Calculated properties

NbS in P-3m1, Pd substituting for Nb, 1 in 18
functional: r2SCAN
substitutional energy: 0.91 eV

orthorhombic WB, Ag incorporated on the W sublattice, 1 in 14
functional: r2SCAN
substitutional energy: 3.22 eV

Hg2PoTe in P4/mmm, As substituting for Po, 1 in 8
functional: r2SCAN
substitutional energy: 0.75 eV

Al5Cu2NiIr2 in Amm2, Cd incorporated on the Al sublattice (next to 6 Al, 6 Cu and 2 Ni), 1 in 20
functional: r2SCAN
substitutional energy: 0.85 eV

Ti4HfC2N3 in R3m, Sn incorporated on the Ti sublattice (site 3 of 4), 1 in 16
functional: SOGGA
remark: doubtful: it includes the strain energy of another functional's geometry
substitutional energy: 6.08 eV

Ta6Nb2CN3 in P2/m, W substituting for Nb, 1 in 4
functional: r2SCAN+SOC
remark: doubtful: it includes the strain energy of another functional's geometry
substitutional energy: 1.37 eV

In4N2PSb in Amm2, Ru incorporated on the Sb sublattice, 1 in 4
functional: HSE06
substitutional energy: -0.20 eV

AlCuBaSi2 in I-4m2, Sn incorporated on the Si sublattice, 1 in 10
functional: LDA
remark: doubtful: it includes the strain energy of another functional's geometry
substitutional energy: 0.10 eV

Sn4Ga3MgSr2 in C222, Zn incorporated on the Sn sublattice (site 1 of 3), 1 in 12
functional: PET-OMAD-S (machine-learned potential)
remark: doubtful
substitutional energy: -0.11 eV

orthorhombic TaLaO4, In incorporated on the Ta sublattice, 1 in 4
functional: r2SCAN+D3(BJ)
substitutional energy: 9.25 eV

TiS2 in I4_1/amd, Sn incorporated on the Ti sublattice, 1 in 8
functional: HSE06
remark: doubtful: it includes the strain energy of another functional's geometry
substitutional energy: 3.55 eV

TaAs in I4_1md, Ti incorporated on the Ta sublattice, 1 in 18
functional: r2SCAN+D3(BJ)+SOC
remark: doubtful
substitutional energy: -0.72 eV